Simulation summary

PBE0-D3(BJ) run on gas-phase reaction Si(NMe2)3(acac) → Si(NMe2)3 + acac, acac: acetylacetonato (remark: not checked against measurements) finished: DH_298 (bond dissociation enthalpy) = 405.0 kJ/mol, ΔrS(298 K, 1 bar) = 217 J/(mol K)
DD-RSH-CAM run on rutile SnO2 (P42/mnm), Sb on Sn's site (remark: a further charge may be stable; this method missed its lab check) finished: q_max (stable charge states) = 1 e, minimum stable charge q_min = 0.00 e
r²SCAN on r²SCAN+rVV10 geometries run on a-Hf2Si2O5N2, reaction Si-N + NH3 → Si-NH2 + H-N of one molecule with one Si-N bond, at the bond with the most stable TS found (remark: barely checked against measurements; a learned potential made the glass; probably about 0.2 eV too low, to judge by coupled cluster on molecules; the search is unsure in glasses with a metal; a higher saddle may lie on the way; includes the molecule's move from another atom, where it may react more easily) finished: energy barrier relative to the most stable pre-reaction complex at the bond = 0.39 eV
harmonic transition-state theory on RPBE//rev-vdW-DF2 run on elementary step CH2C(O)NC* + * → CHC(O)NC* + H* on Ru(10-15) finished: decadic logarithm of the forward rate coefficient in s⁻¹ at 200 °C = 1.7, decadic logarithm of the forward rate coefficient in s⁻¹ at 300 °C = 3.6, decadic logarithm of the forward rate coefficient in s⁻¹ at 400 °C = 5.0, log10 of the reverse reaction rate per site in s⁻¹ at unit coverages and 300 °C = 6.6
r²SCAN run on amorphous In-Ga-Zn oxide (In:Ga:Zn = 2:1:1), O atom (neighbours Ga at 1.84 Å (which has 4 O), Zn at 2.00 Å (4 O), In at 2.27 Å (5 O), In at 2.29 Å (5 O); 2.46 Å from the defect) at an O vacancy (charge +1; the missing O was bonded to 3 In and 1 Ga; nearest metals In at 1.9 Å, In at 2.0 Å, Ga at 2.4 Å, In at 2.8 Å and Zn at 3.3 Å) (remark: a learned potential made the glass; it may ionize in a larger cell; this form is never the stable one in HSE06) finished: s-channel spin population in the atom's projector augmented-wave sphere = 0.007 electrons, l = 1 projected spin population in the atom's PAW augmentation sphere = 0.037 electrons
PBE0-D3(BJ)//ωB97X-D3(BJ) run on gas-phase reaction Mo(CO)5 + C6H5OH → MoH(OC6H5)(CO)5, second reactant: a molecular model of a phenolic hydroxyl; surface modeled: an oxidised carbon mask, or a resist (remark: not checked against measurements; the product's new H bridges the metal and a ligand's carbon) finished: heat of reaction ΔH at 298 K = 36.2 kJ/mol
HISS run on InGaZnO4 (P2/m), N on O's site, with its cations ordered, on the O site with 3 In + 1 Zn neighbours at a mean 2.12 Å, net spin 0 μB at charge +5 and 1 μB at charge +4 (remark: it has rearranged away from the named sites; an unsure charge correction; such values missed their lab check) finished: PL band width W(0 K) for electron capture by the +5 state = 0.59 eV
r²SCAN+rVV10 run on Ta_Hf point defect in suspended monolayer 1T-HfSe2 (remark: not checked against measurements) finished: formation energy when neutral (from bcc Ta and hcp Hf) = 2.40 eV